A surface Hf atom (bonded to 7 O; 1.8 Å below the adsorbate-free surface's top heavy atom) beside reacted BuPO3H2 (split into C4H10O3P (on Hf) and H (on O)) on hydroxylated (-111) surface of monoclinic HfO2 with 2.3 terminal and 2.3 bridging OH groups per nm² (adsorption density 0.76 nm⁻²) was studied in PBEsol ΔSCF on r2SCAN+rVV10 geometries (remark: its lab check passed, but had no case like this; its calibration, in a metal, may not carry over; other products may be lower; less sure for a transition metal in a compound), where its EB(Hf 4f7/2) (adsorbate-free surface E_vac = 0, calibrated to one experimental line) equals 21.10 eV.

A Hf atom (in a molecule with no bond to the surface; bonded to 3 N and 5 C) of intact adsorbed HfCp(NMe2)3 on amorphous SiO2 with 4.1 Si-CH3 per nm² (coverage 0.69 per nm²) was studied in HSE06 ΔSCF on r2SCAN+rVV10 geometries (remark: its lab check passed, but had no case like this; one small patch, and a learned potential made the glass; its calibration, in a metal, may not carry over; less sure for a transition metal in a compound), where its EB(Hf 4f7/2) (adsorbate-free surface E_vac = 0, calibrated to one experimental line) equals 19.77 eV.